Simulation summary

## Y/V co-substituted HfO₂ (monoclinic, P21/c) with cation fractions of 6.25% and 6.25%, respectively, cell and ions relaxed to zero stress, single Hf₂₈Y₂V₂O₆₄ SQS cell
HSE06 on r2SCAN+rVV10 geometries results
remark: not checked against measurements
energy relative to the polar Pca21 phase: -59.3 meV per formula unit

## monoclinic (P21/c) Hf0.75Zr0.25O2 with Al on 6.25% of the cation sites and compensating vacancies on 1.56% of the O sites, stress-free, one quasi-random Hf23Zr7Al2O63 cell
DFT (LDA) results
remark: not checked against measurements
energy relative to the polar Pca21 phase: -42.7 meV per formula unit

## non-polar orthorhombic Hf₀.₂₅Zr₀.₇₅O₂ (space group Pbcn) doped with 3.12 cat.% Ti, cell and ions relaxed to zero stress, single Zr₂₄Hf₇TiO₆₄ SQS cell
r2SCAN+rVV10 results
remark: not checked against measurements
energy relative to the polar Pca21 phase: 87.7 meV per formula unit

## tetragonal P42/nmc ZrO₂ with Sr and Mo substituting 6.25% and 6.25% of the cations, respectively, cell and ions relaxed to zero stress, single Zr₂₈Sr₂Mo₂O₆₄ SQS cell
DFT (r2SCAN) results
remark: the same calculation in r2SCAN+rVV10 missed its lab check
energy relative to the polar Pca21 phase: -29.8 meV per formula unit